6H-B phase of Ba₃NiSb₂O₉ was studied in RPBE (remark: in its own antiferromagnetic order), where its net moment equals 0.00 μB per atom.